Simulation summary

orthorhombic Cs2CuNbSe4 (Fddd), (100) slab, 5.7 Å thin film; DFT-PBE (remark: doubtful: it includes the strain energy of another functional's geometry); surface energy 0.72 J/m²
hexagonal Mn3Ir (P63/mmc), (0001) slab, 8.0 Å thin film; MACE-MPA-0 (machine-learned potential); surface energy 2.31 J/m²
rhombohedral Zn5SSe2Te2 (R3m), (11-20) slab, 6.1 Å thin film; SevenNet-0+D3(BJ) (machine-learned potential); surface energy 0.49 J/m²
rhombohedral TaNbCN (R3m), (11-20) slab, 7.8 Å thin film; MACE-MPA-0 (machine-learned potential); surface energy 2.24 J/m²
GeSc2Te4 (I-4m2), (100) surface, 8.9 Å film; DFT (LDA); surface energy 0.42 J/m²
hcp elemental cadmium, (10-10) slab, 7.6 Å thin film; DFT-PBEsol; surface energy 0.51 J/m² [expt.: Cd (phase not stated): mean surface energy = 0.67 J/m² (573 K)]
AlTaO4 (C2/m), (100) surface, 17.4 Å film; MACE-MPA-0+D3(BJ) (machine-learned potential); surface energy 1.62 J/m²
orthorhombic SnGeO4 (Pmn21), (100) slab, 6.1 Å thin film; DFT-PBEsol; surface energy 1.45 J/m²
rhombohedral GaAlO3 (R-3), (0001) slab, 17.9 Å thin film; DFT-PBE; surface energy 0.92 J/m²
rhombohedral Sc2CO (R-3m), (10-10) slab, 4.6 Å thin film; SevenNet-l3i5 (machine-learned potential); surface energy 2.04 J/m²
Hf2ZrCN2 (I4mm), (110) surface, 4.5 Å film; PET-OMat-S (machine-learned potential); surface energy 1.41 J/m²
monoclinic Cd3Zn2S5 (Cm), (010) slab, 4.0 Å thin film; PET-OMAD-S (machine-learned potential); surface energy 0.36 J/m²
Pt3Al (I4/mcm), (101) surface, 8.9 Å film; DFT-PBEsol; surface energy 1.99 J/m²
orthorhombic Si3C2Ge (Imm2), (100) slab, 8.1 Å thin film; DFT-PBE; surface energy 1.36 J/m²
PtPd5Si3 (Amm2), (010) surface, 22.4 Å film; PET-OMat-S (machine-learned potential); surface energy 1.36 J/m²
B2 AgY, (110) slab, 10.1 Å thin film; MACE-MPA-0 (machine-learned potential); surface energy 0.94 J/m²
orthorhombic yttrium monoaluminate, (100) slab, 10.7 Å thin film; PW91 (remark: doubtful: it includes the strain energy of another functional's geometry); surface energy 1.53 J/m²
tetragonal Ca3H2I4 (I4/mmm), (100) slab, 13.4 Å thin film; MACE-MPA-0+D3(BJ) (machine-learned potential); surface energy 0.29 J/m²
tetragonal FeNi2 (I4/mmm), (100) slab, 6.3 Å thin film; PET-OMat-S (machine-learned potential); surface energy 2.45 J/m²
hexagonal TiTaAlC (P63mc), (11-20) slab, 4.6 Å thin film; DFT-PBE; surface energy 2.62 J/m²
NaCl-type yttrium monoantimonide, (001) slab, 12.2 Å thin film; DFT-PBE (remark: doubtful: it includes the strain energy of another functional's geometry); surface energy 0.56 J/m²
trigonal TaSiC2 (P3m1), (11-20) slab, 4.8 Å thin film; MACE-MPA-0 (machine-learned potential); surface energy 1.79 J/m²
hexagonal HfMoN2 (P-6m2), (11-20) slab, 5.9 Å thin film; DFT-PBEsol; surface energy 2.47 J/m²
MgZnSe2 (R-3m), (10-10) surface, 5.5 Å film; revPBE+D3(BJ) (remark: doubtful: it includes the strain energy of another functional's geometry); surface energy 0.82 J/m²
Ru (elemental ruthenium), (0001) slab, 12.7 Å thin film; EAM (force field); surface energy 3.03 J/m²
InGaAl3As5 (Imm2), (100) surface, 6.1 Å film; DFT-PBEsol; surface energy 0.77 J/m²
tetragonal WRuO4 (P-421m), (001) slab, 17.0 Å thin film; PET-OMat-S (machine-learned potential); surface energy 1.86 J/m²
tetragonal Ti2NbN3 (I4/mmm), (110) slab, 6.4 Å thin film; PET-OMAD-S (machine-learned potential); surface energy 1.13 J/m²
ScInGaN3 (P3m1), (11-20) surface, 9.5 Å film; DFT-r2SCAN (remark: doubtful: it includes the strain energy of another functional's geometry); surface energy 2.04 J/m²
orthorhombic Na2TeO3 (sodium tellurate(IV)) (Pma2), (100) slab, 21.2 Å thin film; PET-OMAD-S (machine-learned potential); surface energy 0.39 J/m²
TiIrSi2 (Pmc21), (010) surface, 9.3 Å film; DFT-PBEsol; surface energy 1.84 J/m²
tetragonal TaAs (tantalum monoarsenide) (I41md), (100) slab, 3.4 Å thin film; DFT-PBE (remark: doubtful: it includes the strain energy of another functional's geometry); surface energy 1.61 J/m²